First-principles data

N12 predicts that B2Al4P5As (P3m1) (remark: without LO-TO splitting) has a highest Γ-point phonon frequency of 707 cm^-1.